Relaxed structures from a DFT study of Ta on Si's site at the Si core of the 30° Shockley partial in SiC (F-43m)

They can include metastable forms and reference structures, such as a clean host or a free molecule. Learned potentials proposed many of the starting structures, and made any amorphous part.

The defect in the dipole's cell (C288Si287Ta, charge +1), relaxed in r2SCAN:
576
Lattice="16.4965 -15.1155 0.7512 15.6266 15.1155 -0.6638 0 0 12.3218" pbc="T T T"
C 9.611 7.222 -0.265
Si 20.338 5.353 -0.17
C 20.321 7.228 -0.173
Si 11.409 7.847 -0.182
Si 22.091 7.863 -0.229
C 11.429 9.744 -0.157
Si 13.271 2.823 -0.092
C 13.223 4.709 -0.141
C 18.571 4.716 -0.127
Si 15.003 5.337 -0.122
C 14.987 7.223 -0.13
Si 16.768 7.851 -0.127
C 16.773 9.737 -0.101
Si 13.228 10.368 -0.1
Si 18.55 10.363 -0.122
C 18.571 12.248 -0.069
Si 11.666 0.298 0.04
C 13.279 12.26 -0.027
Si 15.078 12.898 -0.013
C 9.973 -0.364 0.114
Si 9.987 -2.253 0.228
Si 20.598 -2.185 0.193
C 22.527 -5.335 0.321
Si 8.252 -4.814 0.366
Si 24.346 -4.731 0.428
C 8.273 -2.995 0.36
C 6.462 -5.39 0.453
C 24.44 -2.829 0.471
Si 4.707 -2.234 0.548
Si 26.217 -2.187 0.709
C 4.736 -0.337 0.659
Si 3.05 0.318 0.745
C 31.687 -0.321 0.846
Si 29.936 0.319 0.901
C 3.237 2.21 0.915
C 26.319 -0.293 0.963
Si 5.059 2.817 0.975
Si 26.527 2.897 1.134
C 5.098 4.711 1.059
C 24.754 2.343 1.247
C 26.545 4.766 1.167
Si 6.904 5.311 1.192
C 7.368 -0.503 1.259
C 8.785 2.143 1.317
C 10.526 4.698 1.331
Si 22.993 5.393 1.283
C 22.982 7.257 1.293
Si 8.717 7.85 1.257
Si 10.565 2.805 1.385
Si 21.265 2.856 1.398
C 15.902 4.711 1.426
C 21.234 4.733 1.361
Si 12.315 5.33 1.384
Si 17.675 5.342 1.414
C 12.306 7.222 1.371
C 17.657 7.224 1.407
Si 14.095 7.849 1.409
Si 19.431 7.853 1.378
C 14.109 9.74 1.439
C 19.43 9.732 1.4
C 23.105 -0.33 1.458
Si 19.589 0.326 1.548
C 14.179 2.194 1.471
C 19.513 2.208 1.459
Si 15.948 2.826 1.47
Si 15.896 10.369 1.451
C 15.939 12.259 1.514
Si 17.725 12.895 1.499
C 12.523 -0.326 1.618
C 17.84 -0.317 1.579
Si 9 0.267 1.57
Si 14.275 0.31 1.58
Si 24.74 0.527 1.584
C 14.403 -12.902 1.693
Si 16.187 -12.272 1.672
C 16.231 -10.382 1.731
Si 18.018 -9.756 1.743
Si 16.215 -4.72 1.738
C 16.167 -2.835 1.687
Si 12.606 -2.21 1.705
Si 17.929 -2.202 1.686
Si 12.691 -9.736 1.779
C 12.689 -7.856 1.796
C 18.032 -7.864 1.765
Si 14.463 -7.232 1.765
Si 19.819 -7.242 1.802
C 14.444 -5.348 1.752
C 19.812 -5.347 1.78
Si 10.886 -4.734 1.815
Si 21.598 -4.72 1.833
C 10.853 -2.853 1.78
C 21.567 -2.825 1.758
Si 7.359 -2.304 1.84
Si 23.359 -2.177 1.838
C 23.418 -7.891 1.923
Si 9.135 -7.245 1.895
C 9.123 -5.379 1.908
C 25.237 -5.361 1.994
Si 5.576 -4.762 2.008
C 5.59 -2.891 2.038
Si 27.042 -4.74 2.131
Si 5.798 0.272 2.115
C 27.104 -2.844 2.225
Si 28.909 -2.218 2.282
C 2.192 -0.326 2.279
Si 0.447 0.316 2.33
C 29.039 -0.323 2.421
Si 27.309 0.326 2.511
C 5.989 2.153 2.506
C 27.38 2.225 2.645
Si 25.661 5.387 2.729
Si 7.817 2.74 2.782
Si 23.891 2.949 2.816
C 7.814 4.66 2.769
C 23.876 4.799 2.81
Si 9.609 5.311 2.847
C 9.613 7.217 2.82
Si 22.093 7.87 2.85
C 22.165 2.22 2.927
C 13.219 4.705 2.94
Si 20.339 5.355 2.909
C 20.322 7.233 2.906
Si 11.409 7.846 2.901
C 11.428 9.743 2.929
Si 22.223 0.329 3.026
C 11.482 2.181 2.967
C 16.853 2.199 3.02
Si 13.264 2.817 2.99
Si 18.613 2.836 2.994
C 18.572 4.717 2.952
Si 15.001 5.335 2.959
C 14.988 7.223 2.951
Si 16.769 7.852 2.953
C 16.779 9.74 2.98
Si 13.225 10.368 2.985
Si 18.56 10.369 2.958
C 18.603 12.259 3.01
C 15.188 -0.321 3.125
C 20.486 -0.311 3.106
Si 11.582 0.3 3.132
Si 16.938 0.314 3.105
C 13.273 12.261 3.062
Si 15.068 12.897 3.072
C 17.06 -12.904 3.202
Si 18.857 -12.276 3.214
C 13.507 -2.841 3.244
C 18.853 -2.833 3.244
Si 15.265 -2.206 3.214
C 9.789 -0.344 3.215
Si 13.532 -12.264 3.253
C 13.567 -10.375 3.303
C 18.906 -10.384 3.284
Si 20.702 -9.766 3.34
Si 15.347 -9.749 3.281
C 15.354 -7.861 3.301
Si 11.801 -7.235 3.349
Si 17.134 -7.236 3.301
C 11.784 -5.358 3.34
C 17.12 -5.347 3.286
Si 13.549 -4.723 3.293
Si 18.899 -4.721 3.303
Si 9.942 -2.22 3.313
Si 20.625 -2.194 3.26
C 10.031 -7.866 3.408
C 20.722 -7.866 3.356
Si 22.517 -7.246 3.434
C 22.525 -5.332 3.401
C 24.342 -2.759 3.442
C 6.455 -5.373 3.533
Si 8.217 -4.734 3.452
Si 24.325 -4.693 3.484
C 8.178 -2.818 3.452
Si 4.769 -2.242 3.624
C 4.948 -0.349 3.715
Si 26.196 -2.187 3.751
Si 3.149 0.303 3.808
C 31.66 -0.322 3.934
C 26.421 -0.317 4.049
Si 29.915 0.319 3.992
Si 24.774 0.527 3.952
C 3.261 2.198 3.988
Si 5.074 2.808 4.048
C 5.105 4.708 4.132
Si 26.539 2.904 4.219
C 26.55 4.771 4.248
C 24.78 2.34 4.334
Si 6.907 5.313 4.268
Si 8.711 7.864 4.329
C 8.751 2.125 4.417
C 10.519 4.687 4.415
C 21.232 4.731 4.437
Si 22.991 5.394 4.367
C 22.981 7.258 4.372
C 14.181 2.194 4.548
C 19.509 2.207 4.536
Si 10.552 2.791 4.473
Si 15.948 2.826 4.548
Si 21.264 2.85 4.472
C 15.903 4.71 4.505
Si 12.312 5.325 4.466
Si 17.675 5.341 4.493
C 12.305 7.218 4.452
C 17.657 7.223 4.487
Si 14.095 7.847 4.49
Si 19.43 7.853 4.458
C 14.11 9.738 4.519
C 19.428 9.73 4.483
Si 15.897 10.368 4.531
C 23.194 -0.276 4.584
Si 14.279 0.309 4.641
Si 19.582 0.324 4.629
C 15.941 12.259 4.59
Si 17.728 12.896 4.571
C 12.53 -0.329 4.665
C 17.834 -0.317 4.66
C 14.396 -12.901 4.775
Si 16.182 -12.27 4.754
C 16.229 -10.38 4.812
Si 18.016 -9.752 4.823
C 18.032 -7.861 4.845
Si 14.464 -7.231 4.847
C 14.444 -5.347 4.834
Si 16.216 -4.72 4.819
C 10.853 -2.859 4.834
C 16.168 -2.834 4.767
C 21.572 -2.81 4.839
Si 12.605 -2.213 4.771
Si 17.932 -2.202 4.76
Si 8.928 0.259 4.822
Si 12.694 -9.733 4.86
C 12.691 -7.854 4.879
Si 19.82 -7.238 4.882
C 19.814 -5.342 4.861
Si 10.886 -4.738 4.882
Si 21.602 -4.708 4.91
Si 23.359 -2.14 4.882
C 23.418 -7.888 5.001
Si 9.134 -7.248 4.956
C 9.124 -5.383 4.954
C 25.223 -5.334 5.06
Si 5.573 -4.767 5.1
Si 7.336 -2.296 5.102
Si 27.03 -4.732 5.21
C 5.577 -2.9 5.15
C 27.066 -2.837 5.3
C 2.204 -0.323 5.323
Si 28.887 -2.21 5.361
Si 0.454 0.316 5.386
Si 5.721 0.29 5.368
C 29.009 -0.315 5.522
Si 27.257 0.339 5.604
C 5.956 2.177 5.604
C 7.34 -0.49 5.682
C 27.378 2.231 5.73
C 7.808 4.67 5.85
Si 25.656 5.392 5.808
Si 7.798 2.755 5.872
Si 23.894 2.914 5.882
C 23.879 4.782 5.884
Si 9.606 5.315 5.926
C 9.611 7.225 5.895
Si 22.09 7.863 5.93
C 11.499 2.183 6.045
C 22.157 2.232 6.003
C 13.224 4.708 6.021
C 18.57 4.716 6.031
Si 15.004 5.336 6.039
Si 20.337 5.354 5.985
C 14.988 7.222 6.032
C 20.32 7.229 5.985
Si 11.408 7.848 5.979
Si 16.768 7.851 6.034
C 11.426 9.746 6.004
Si 18.55 10.363 6.039
Si 22.247 0.355 6.082
C 16.85 2.198 6.1
Si 13.271 2.823 6.069
Si 18.611 2.835 6.071
C 16.774 9.736 6.061
Si 13.225 10.368 6.061
C 18.572 12.247 6.092
C 13.273 12.26 6.132
Si 15.075 12.898 6.148
C 15.17 -0.32 6.206
C 20.497 -0.301 6.17
Si 11.666 0.298 6.2
Si 16.927 0.314 6.183
C 17.064 -12.904 6.276
Si 13.53 -12.264 6.336
Si 18.861 -12.277 6.288
C 13.496 -2.837 6.324
C 18.849 -2.83 6.32
Si 15.257 -2.205 6.292
Si 20.618 -2.185 6.323
C 9.974 -0.364 6.275
C 13.567 -10.376 6.384
C 18.907 -10.385 6.359
Si 20.704 -9.77 6.416
Si 15.347 -9.749 6.362
C 15.355 -7.861 6.382
C 20.722 -7.869 6.435
Si 11.797 -7.23 6.429
Si 17.134 -7.235 6.382
C 11.775 -5.351 6.421
C 17.12 -5.347 6.367
Si 13.544 -4.721 6.373
Si 18.898 -4.719 6.381
Si 9.987 -2.253 6.389
C 10.022 -7.852 6.489
Si 22.515 -7.247 6.512
C 22.519 -5.333 6.481
Si 8.252 -4.814 6.526
C 8.273 -2.995 6.521
C 24.319 -2.758 6.503
C 6.462 -5.39 6.613
Si 24.313 -4.686 6.557
Si 4.708 -2.234 6.709
Si 26.154 -2.172 6.824
C 4.736 -0.337 6.82
Si 3.05 0.318 6.906
C 31.686 -0.321 7.007
C 26.307 -0.285 7.115
Si 29.934 0.319 7.059
C 3.237 2.21 7.075
Si 5.059 2.818 7.136
C 5.098 4.712 7.22
Si 26.525 2.9 7.293
C 26.545 4.769 7.327
C 7.369 -0.502 7.42
C 24.75 2.354 7.406
Si 6.904 5.312 7.352
Si 22.992 5.397 7.44
Si 8.711 7.86 7.407
C 8.785 2.143 7.478
Si 10.566 2.806 7.546
Si 21.26 2.867 7.541
C 10.526 4.698 7.492
C 21.231 4.741 7.515
Si 12.315 5.33 7.544
C 12.306 7.223 7.531
C 22.982 7.26 7.453
Si 19.432 7.853 7.538
C 23.082 -0.292 7.635
C 14.179 2.194 7.632
C 19.51 2.211 7.615
Si 15.948 2.826 7.63
C 15.903 4.71 7.587
Si 17.676 5.341 7.574
C 17.658 7.224 7.568
Si 14.095 7.849 7.57
C 14.109 9.74 7.599
C 19.431 9.732 7.56
Si 15.896 10.369 7.612
C 17.836 -0.316 7.735
Si 9.001 0.267 7.731
Si 14.276 0.309 7.74
Si 19.584 0.33 7.693
Si 24.732 0.537 7.728
C 15.938 12.259 7.674
Si 17.724 12.895 7.659
Si 16.187 -12.272 7.833
C 16.163 -2.835 7.843
Si 17.923 -2.201 7.831
C 12.523 -0.326 7.779
C 14.402 -12.902 7.854
C 16.231 -10.382 7.892
Si 18.017 -9.756 7.903
Si 12.691 -9.734 7.939
C 18.031 -7.864 7.926
Si 14.463 -7.231 7.925
C 14.443 -5.348 7.912
C 19.808 -5.347 7.942
Si 16.214 -4.72 7.896
C 10.853 -2.853 7.941
C 21.543 -2.821 7.913
Si 12.606 -2.21 7.865
Si 23.301 -2.139 7.914
C 12.69 -7.855 7.957
Si 19.817 -7.242 7.961
Si 10.886 -4.734 7.976
Si 21.591 -4.716 7.986
Si 7.359 -2.303 8.002
C 23.416 -7.89 8.082
Si 9.135 -7.244 8.055
C 9.124 -5.378 8.069
C 25.222 -5.336 8.134
Si 5.576 -4.762 8.169
C 5.59 -2.892 8.198
Si 27.032 -4.732 8.283
Si 5.799 0.272 8.276
C 27.07 -2.834 8.362
Si 28.897 -2.215 8.431
C 2.191 -0.326 8.44
Si 0.446 0.316 8.49
C 29.032 -0.321 8.58
Si 27.304 0.33 8.661
C 5.989 2.153 8.666
C 27.378 2.228 8.804
Si 7.817 2.74 8.942
C 7.814 4.661 8.929
Si 25.662 5.393 8.889
Si 23.887 2.967 8.97
C 23.875 4.811 8.97
Si 9.608 5.313 9.004
C 9.611 7.223 8.974
Si 22.094 7.871 9.011
Si 22.191 0.388 9.148
C 11.483 2.182 9.127
C 22.151 2.258 9.077
C 13.22 4.705 9.101
C 18.573 4.718 9.113
Si 15.002 5.335 9.12
Si 20.34 5.357 9.068
C 14.988 7.223 9.112
C 20.323 7.234 9.067
Si 11.408 7.849 9.058
Si 16.77 7.852 9.114
C 11.425 9.749 9.082
C 16.779 9.74 9.14
Si 13.223 10.37 9.141
Si 18.56 10.368 9.119
C 16.854 2.199 9.181
Si 13.265 2.817 9.151
Si 18.613 2.837 9.152
C 13.267 12.263 9.214
C 18.603 12.259 9.17
Si 15.066 12.898 9.229
C 15.188 -0.321 9.286
C 20.474 -0.299 9.262
Si 11.583 0.3 9.293
Si 16.937 0.314 9.264
C 17.06 -12.904 9.363
Si 13.532 -12.263 9.412
Si 18.857 -12.277 9.374
C 18.904 -10.385 9.445
Si 15.347 -9.749 9.441
C 17.116 -5.348 9.447
C 13.508 -2.841 9.404
C 18.83 -2.831 9.395
Si 15.265 -2.206 9.373
Si 20.583 -2.182 9.384
C 9.79 -0.344 9.376
C 13.567 -10.375 9.463
Si 20.701 -9.769 9.5
C 15.353 -7.861 9.462
C 20.719 -7.87 9.517
Si 11.802 -7.233 9.509
Si 17.132 -7.237 9.462
C 11.785 -5.357 9.501
Si 13.55 -4.723 9.453
Si 18.892 -4.722 9.46
C 24.349 -2.766 9.531
Si 9.943 -2.22 9.474
C 10.032 -7.862 9.569
Si 22.514 -7.256 9.593
C 22.516 -5.339 9.559
Si 8.217 -4.734 9.613
Si 24.316 -4.721 9.64
C 8.179 -2.817 9.613
C 6.455 -5.372 9.694
Si 4.769 -2.242 9.785
Si 26.229 -2.175 9.915
C 4.948 -0.349 9.876
Si 3.149 0.303 9.969
C 31.658 -0.322 10.093
Si 24.793 0.568 10.076
C 3.261 2.198 10.149
C 26.417 -0.31 10.213
Si 29.913 0.32 10.151
Si 5.074 2.806 10.209
C 5.104 4.706 10.293
Si 26.545 2.914 10.379
C 26.553 4.777 10.409
Si 6.907 5.31 10.429
C 24.784 2.363 10.49
Si 22.991 5.398 10.53
C 22.982 7.261 10.534
Si 8.714 7.857 10.489
C 8.751 2.125 10.578
Si 10.552 2.792 10.633
Si 21.259 2.862 10.633
C 10.519 4.689 10.574
C 21.232 4.738 10.602
Si 12.312 5.326 10.625
C 12.304 7.22 10.61
C 17.657 7.223 10.649
Si 14.094 7.848 10.649
Si 19.431 7.852 10.62
C 19.428 9.729 10.645
C 23.164 -0.144 10.69
C 14.182 2.194 10.71
C 19.509 2.21 10.699
Si 15.95 2.826 10.71
C 15.904 4.71 10.667
Si 17.676 5.341 10.655
C 14.109 9.739 10.677
Si 15.897 10.369 10.69
C 15.94 12.259 10.748
Si 17.727 12.896 10.731
C 12.531 -0.329 10.826
C 17.832 -0.317 10.823
Si 14.28 0.309 10.803
Si 19.576 0.329 10.789
C 14.394 -12.901 10.935
Si 16.182 -12.271 10.914
C 16.165 -2.835 10.93
Si 12.606 -2.213 10.933
Si 17.926 -2.201 10.921
C 16.227 -10.381 10.973
Si 18.014 -9.756 10.984
Si 12.696 -9.73 11.021
C 12.692 -7.852 11.04
C 18.027 -7.865 11.006
Si 14.464 -7.23 11.008
Si 19.814 -7.249 11.043
C 19.802 -5.355 11.023
C 14.444 -5.347 10.996
Si 10.887 -4.737 11.043
Si 16.214 -4.72 10.98
C 10.854 -2.858 10.996
C 21.47 -2.843 10.972
Si 8.928 0.259 10.983
Si 9.135 -7.246 11.117
C 9.125 -5.382 11.115
Si 21.587 -4.747 11.07
Ta 23.363 -2.108 11.134
C 23.418 -7.891 11.161
C 25.227 -5.34 11.218
Si 5.573 -4.767 11.262
C 5.577 -2.901 11.311
Si 7.336 -2.297 11.263
Si 27.037 -4.734 11.369
C 27.08 -2.837 11.463
Si 28.899 -2.209 11.522
C 2.204 -0.323 11.484
Si 0.454 0.316 11.546
Si 5.721 0.289 11.529
C 29.011 -0.315 11.683
C 7.34 -0.49 11.843
Si 27.26 0.34 11.772
C 5.956 2.177 11.765
C 27.378 2.231 11.891
Si 7.797 2.755 12.033
Si 23.899 2.916 12.048
C 7.808 4.669 12.011
C 23.88 4.782 12.047
Si 25.657 5.393 11.971
Si 9.607 5.314 12.087
C 11.499 2.183 12.206
C 22.156 2.243 12.17
Si 18.612 2.835 12.237
C 20.495 -0.302 12.334
Si 16.929 0.313 12.348
Si 22.231 0.376 12.266
C 16.852 2.197 12.263
C 17.063 -12.904 12.437
Si 18.861 -12.277 12.449
C 15.172 -0.32 12.369
Si 13.531 -12.264 12.498
C 13.567 -10.376 12.545
C 18.907 -10.385 12.52
Si 15.347 -9.75 12.523
C 15.354 -7.862 12.543
Si 17.133 -7.237 12.544
C 17.118 -5.348 12.528
Si 13.544 -4.72 12.535
Si 18.895 -4.725 12.548
C 13.498 -2.836 12.486
C 18.841 -2.833 12.489
Si 15.259 -2.204 12.456
Si 20.704 -9.773 12.577
C 20.722 -7.871 12.596
Si 11.797 -7.23 12.591
C 11.775 -5.35 12.583
C 10.022 -7.851 12.65
Si 22.518 -7.254 12.676
